Calculated properties

Calculations on monoclinic K$_3$NdSm$_2$Se$_6$ (C2/m) with r²SCAN+rVV10 yield an electron mass (along b) of 0.46 m_e, an electron mass (along a) of 0.46 m_e and an electron mass (normal to the ab plane) of 0.72 m_e.
Calculations on monoclinic Li$_3$Tm$_2$ScSe$_6$ (C2/m) with r²SCAN (remark: 4f levels left out) yield an energy above hull of 3 meV/atom and a density of 5.56 g/cm³.
With r²SCAN, we obtain for orthorhombic BaLaIn$_6$ (Pmm2) a resistivity times mean free path along worst axis of 44.4 ×10⁻¹⁶ Ω m².
In experiments on PdBi2 (α, C2/m), the band gap is 0 eV (a metal, no gap). Calculations on PdBi2 (Fm-3m) with r²SCAN+rVV10 yield a theoretical band gap with spin-orbit coupling of 0.00 eV.
Calculations on triclinic C$_{10}$H$_8$N$_2$S (P-1) with r²SCAN+rVV10 yield a shear modulus of 6.8 GPa, a Young's modulus of 17.3 GPa, a Poisson ratio of 0.27, a density of 1.49 g/cm³, a hydrostatic bulk modulus of 12.1 GPa and a universal anisotropy index of 2.3.
With r²SCAN+rVV10, we obtain for SrAgBiTe3 (P21/m) a distance to the next valence band of 0.27 eV.
Calculations on InGaSe3 (Cmc21) with r²SCAN+rVV10 yield an electrons per atom (filled shells, Se 4p) of 4.5 and a band centre from the valence band top (filled shells, Se 4p) of -2.10 eV.
With HSE, we obtain for EuSc3(BO3)4 (C2/c, no. 15) a theoretical band gap of 2.52 eV.
Calculations on monoclinic PaErSr<sub>2</sub>S<sub>6</sub> (P2<sub>1</sub>/c) with r²SCAN+rVV10 yield a hole mass (at 4° from the normal to the ab plane) of 1.3 m_e, a hole mass (at 4° from a) of 5.9 m_e and a hole mass (along b) of 6.5 m_e.
With r²SCAN shifted to the HSE06 gap, we obtain for tetragonal Li$_{14}$MgSi$_4$ (I-42d) a refractive index at long wavelengths of 4.00, an electronic permittivity of 16.0, a refractive index at 589 nm of 4.14, a birefringence at long wavelengths of 0.062, a birefringence at 589 nm of 0.193 and an onset of direct absorption at 1 per μm of 0.60 eV.
With r²SCAN, we obtain for C8H13N3O5 (P21) a r2SCAN gap without the coupling of 5.09 eV.
With r²SCAN+U, we obtain for K2CoCl4F2 (C2/m) an electrons per atom (filled shells, F 2p) of 5.6 and a band centre from the valence band top (filled shells, F 2p) of -3.18 eV.
Calculations on tetragonal Ti$_5$Mn (P4/mmm) with r²SCAN yield an electrons per atom (filled shells, Ti 3d) of 2.9, a band centre from the Fermi level (filled shells, Ti 3d) of -1.33 eV, an electrons per atom (filled shells, Mn 3d) of 6.1 and a band centre from the Fermi level (filled shells, Mn 3d) of -1.45 eV.
With r²SCAN+U, we obtain for tetragonal Mn$_2$VF$_6$ (P4$_2$/mnm) a mean Bader charge (Mn) of 1.66 e, a mean Bader charge (V) of 1.63 e and a mean Bader charge (F) of -0.83 e.
Calculations on cubic Ti$_4$CN$_3$ (Pm-3m) with r²SCAN yield a states at the Fermi level per eV per atom of its element (Ti 3d) of 0.60, a states at the Fermi level per eV per atom of its element (C 2p) of 0.13 and a states at the Fermi level per eV per atom of its element (N 2p) of 0.098.
With r²SCAN, we obtain for orthorhombic Ti$_5$Ru$_6$Sb (Immm) an interband ε2 (3 eV) of 28 and an interband ε2 (5 eV) of 14.